TM run on Ni₄Pt₄Mo [I4/mmm] (remark: doubtful: it includes the strain energy of another functional's geometry) finished: formation energy = -0.09 eV per atom
HSE run on Mo₂Sb₃ [R-3c] finished: formation energy = 0.22 eV per atom
GGA-PBEsol run on Fe₄S₅ [Cmcm] finished: formation energy = -0.36 eV per atom
optB88-vdW run on InRuGa [Cmcm] (remark: doubtful: it includes the strain energy of another functional's geometry) finished: formation energy = 0.01 eV per atom
rev-vdW-DF2 run on TaHf₄Se₅Te₅ [P3m1] finished: formation energy = -0.95 eV per atom
r²SCAN run on Cu₂VZrSi₄ [P4mm] finished: formation energy = -0.41 eV per atom
vdW-DF-cx run on Cu₂NiIr [C2/m] (remark: doubtful: it includes the strain energy of another functional's geometry) finished: formation energy = 0.07 eV per atom
LDA run on Ru2NiGa2 [I4mm] (remark: doubtful: it includes the strain energy of another functional's geometry) finished: formation energy = -0.14 eV per atom
HSE run on TlLiKAs [R3m] (remark: doubtful: it includes the strain energy of another functional's geometry) finished: formation energy = -0.46 eV per atom
GGA-PBEsol run on HgPb2SnS4 [C2/m] finished: formation energy = -0.40 eV per atom
GGA-PBEsol run on NiCoCaSi₂ [I-4m2] finished: formation energy = -0.67 eV per atom
SOGGA11 run on PbPt₃Sb₂ [Cmcm] finished: formation energy = -0.44 eV per atom
r²SCAN run on ordered Ba₀.₇₅Ca₀.₂₅O [Cmmm] (remark: doubtful: two programs disagree under PBEsol) finished: formation energy = -2.83 eV per atom
r²SCAN run on Rh₃CoSb₄S₄ [R3] finished: formation energy = -0.60 eV per atom
HSE06+D3(BJ) run on C₁₆H₁₀CdN₄O₂ [P-1] finished: formation energy = -0.09 eV per atom
mBEEF run on Pd₃ZrSi₅ [Imm2] finished: formation energy = -0.30 eV per atom
PBEsol+D3(BJ) run on Cs2MgGe [Cmcm] (remark: doubtful: it includes the strain energy of another functional's geometry) finished: formation energy = -0.10 eV per atom
MACE-MPA-0 (machine-learned potential) run on GaFeMnW [P-43m] finished: formation energy = -0.07 eV per atom
GGA-PBEsol run on MoCu₂O₄ [Fd-3m] finished: formation energy = -1.19 eV per atom
AM05 run on Ti₆Ge₂Ta [P-62m] (remark: doubtful: it includes the strain energy of another functional's geometry) finished: formation energy = -0.30 eV per atom
r2SCAN-L run on Ti5Nb4Ir [P4/mmm] finished: formation energy = -0.14 eV per atom
vdW-DF2 run on La2NiIn4Ge2 [I4/mmm] finished: formation energy = -0.37 eV per atom
SevenNet-l3i5 (machine-learned potential) run on NiPt₃Co₂Fe₆ [Amm2] finished: formation energy = -0.19 eV per atom
GGA-PBEsol run on δ-UGd₆O₁₂ finished: formation energy = -3.54 eV per atom